DFT results

ZnGaSnAs3 in Imm2, Ge on Ga's site
functional: a hydrogen-like model (on r2SCAN+rVV10's band mass)
remark: a hydrogen-like estimate
Ge donor ionization energy: 0.00 eV
deepest defect transition level, from the nearer of the VBM and CBM: 0.00 eV